Computed values

| compound | symmetry | case | method | remark | result |
|---|---|---|---|---|---|
| hydroxylated wurtzite ZnO(10-10), with 3.0 terminal OH, 3.0 bridging OH and 3.0 H2O per nm² | - | C atom (in C2H6In; bonded to 3 H and In; one of 2 alike) of the adsorbed product of the step O-H* + InMe3 → O-InMe2* + CH4, coverage 0.75 per nm² | r2SCAN on r2SCAN+rVV10 geometries | the product may have lower forms | Bader charge on C in the ground state -0.40 e; Bader atomic charge q(C) in the core-hole final state, hole charge counted -1.20 e; ΔN$_{Bader}$ of the adsorbate (core-hole state minus ground state, overestimates charge transfer) 0.13 |
| amorphous In-Ga oxide (In:Ga = 3:1) | - | hydroxyl's H at interstitial H (charge -1; with two electrons trapped on metals) | HSE06 on r2SCAN geometries | such values missed their lab check, which had only other elements; a learned potential made the glass; most sites may ionize in a larger cell; some sites aren't minima in HSE06; some sites include a lasting rearrangement of the glass; most sites are probably less stable than at charge +1 | arithmetic mean of the ²H C_Q magnitudes at 32 sites 0.232 MHz; min. absolute ²H QCC (C_Q, 32 sites) 0.096 MHz; largest ²H NMR quadrupolar coupling magnitude C_Q in a set of 32 sites 0.302 MHz; 1σ variation over 32 sites in the unsigned ²H NMR quadrupolar coupling C_Q 0.054 MHz; size of the quadrupole coupling C_Q of ²H, mean over the 13 sites where its O is bonded to 2 In 0.247 MHz; arithmetic mean of the ²H C_Q magnitudes at the 5 sites where the O carrying the H is bound to 2 In and 1 Ga 0.249 MHz |
| reaction CH$_{2}$OH* → CHOH* + H* on Al-terminated D023-ZrAl$_{3}$(110) | - | - | harmonic transition-state theory on optB88-vdW//rev-vdW-DF2 | the same calculation in rev-vdW-DF2 missed its lab check on barriers | base-10 logarithm of the forward reaction rate constant in s⁻¹ at 200 °C -1.5; base-10 logarithm of the forward reaction rate constant in s⁻¹ at 300 °C 0.9; base-10 logarithm of the forward reaction rate constant in s⁻¹ at 400 °C 2.7; log10 of the site-normalized backward rate constant in s⁻¹ at unit coverages, 300 °C 5.9 |
| Si$_{0.5}$Ge$_{0.5}$(100), with OH on each dimer's Si and H on its Ge, on alternate sides of the row | - | band of the bend of GeH bonded to Ge and two Si (2 modes per cell) at the reacting site before the step O-H* + Hf(NMe2)4 → O-Hf(NMe2)3* + HNMe2, 1.2 nm² per periodic cell | r2SCAN+rVV10 | not checked against measurements; one random arrangement of the alloy | IR band intensity per simulation cell (electric field along the surface normal) 0.8 km/mol |
| amorphous ternary oxide containing gallium and zinc in a mole ratio of 1 to 5 | - | Zn atom (bonded to 4 O; 3.14 Å from the defect) at an O vacancy (charge 0; the missing O was bonded to 4 Zn; nearest metals Zn at 1.6 Å, Zn at 1.7 Å, Zn at 1.7 Å, Zn at 2.0 Å and Zn at 3.1 Å) | r²SCAN | not checked against measurements; a learned potential made the glass; with the core hole its sign may differ | initial-state zinc 1s core-electron binding energy minus its mean value in the film without defects 0.63 eV; ΔE$_{B}$(Zn 1s, initial state) with respect to the same site in the defect-free cell 0.07 eV |
| clean Co(0001) | - | band of the in-plane vibration of H bonded to three Co (2 modes per cell) at the reacting site after the step aniline → NHPh* + H* (aniline dissociates at a bond to H), 0.8 nm² per periodic cell | rev-vdW-DF2 | not checked against measurements; the product may have lower forms | IR band intensity per simulation cell (electric field along the surface normal) 0.1 km/mol |
| bare β-Ga2O3(010) | - | adsorbed product of the step H2O → OH* + H* (H2O dissociates at a bond to H), coverage 0.73 per nm² | r2SCAN on r2SCAN+rVV10 geometries | the surface is metastable, as it has a lower form; the product may have lower forms | change in vacuum level on adsorption (after minus before) -0.40 eV |
| a-InGaZnO$_{4}$ functionalized with OH at 6.9 groups/nm² | - | F atom (in F4Mo; bonded to Mo) of the adsorbed product of the step O-H* + O-MoF5* → (O)2MoF4* + HF (earlier: MoF6 binds at O-H and loses F as HF), surface coverage 0.86 nm⁻² | r2SCAN ΔSCF on r2SCAN+rVV10 geometries | not checked against measurements; one small patch, and a learned potential made the glass; the surface is metastable, as it has a lower form; the product may have lower forms | chemical shift ΔE$_{b}$ of the fluorine 1s binding energy relative to fluorine bonded to molybdenum in MoF$_{6}$ vapour -2.67 eV; initial-state contribution to the F 1s core-level shift relative to F bonded to Mo in gas-phase MoF$_{6}$ -1.42 eV; final-state term of ΔBE(F 1s) vs. gas-phase MoF$_{6}$ (reference F bonded to Mo) -1.25 eV |
| CF$_{2}$ on mono-Br-terminated Si(100)-(2×1), both dimer atoms carrying one Br each | - | molecular adsorption, coverage 0.85 nm⁻² | ωB97M-V//r2SCAN+rVV10 | not checked against measurements; at best metastable, as a reacted form is lower in r2SCAN+rVV10 | adsorption energy, negative when adsorption is favourable -0.14 eV |
| a shorted capacitor of tetragonal (P4mm) PbTiO3 (001) between Ag(001) electrodes | - | 16 cation planes thick, ending in TiO2 below and PbO above, fcc Ag strained to fit the film, abrupt single-domain model, polarized toward the top interface, reached by spontaneous reversal from the opposite polarity, planes counted from the interface that the polarization points away from | r2SCAN+rVV10 | not checked against measurements; the electrode is strained by up to 5.0% | average cation charge from Bader analysis in cation layer 7 2.30 e; average cation charge from Bader analysis in cation layer 8 1.43 e; average cation charge from Bader analysis in cation layer 9 2.30 e; average cation charge from Bader analysis in cation layer 10 1.43 e; average cation charge from Bader analysis in cation layer 11 2.30 e; average cation charge from Bader analysis in cation layer 12 1.43 e |
| HfZrO4 | Pc | W on Hf's site next to interstitial H, net spin 2 μB at charge +1 and 1 μB at charge 0, in a metastable form at charge +1 | DD-r2SCAN | a lower electronic state was found; one vibration describes it poorly; the host also self-traps holes; from an extrapolated curve; such barriers missed their lab check, and real ones can be far lower | Marcus barrier for hole capture in charge state 0 0.17 eV |
| 2H-MoSe$_{2}$ | - | erbium atom occupying a molybdenum lattice site | DD-RSH-CAM | the carriers may be the host's own; this method missed its lab check on levels | ZPL energy for electron capture by the 0 charge state 1.09 eV; lattice relaxation energy for electron capture by the 0 charge state 0.03 eV; photoluminescence peak energy for radiative recombination of a conduction-band electron with the defect in charge state 0 1.06 eV; luminescence band width at 300 K for capture of an electron by the defect with charge 0 0.09 eV |